Cl2HK3 (space group No. 71) by r²SCAN+rVV10 => average QTAIM atomic volume of K 22.5 Å³, average QTAIM atomic volume of H 24.8 Å³, average QTAIM atomic volume of Cl 38.2 Å³
SnTe4Tl2U (space group No. 10) by r²SCAN+rVV10 => average QTAIM atomic volume of Tl 32.4 Å³, average QTAIM atomic volume of U 23.5 Å³, average QTAIM atomic volume of Sn 25.6 Å³, average QTAIM atomic volume of Te 41.3 Å³